First-principles data

α-cristobalite SiO<sub>2</sub>(101) with OSi(CH3)3 and OH surface densities of 2.4 and 2.4 nm⁻², respectively, band of the antisymmetric deformation of CH3 bonded to Si (4 modes per cell) at the reacting site before the step O-H* + SiMe3(NMe2) → O-SiMe3* + HNMe2, 1.6 nm² cell; r2SCAN+rVV10 (remark: not checked against measurements; one of several forms of this termination); infrared band strength per cell for out-of-plane polarisation 3.2 km/mol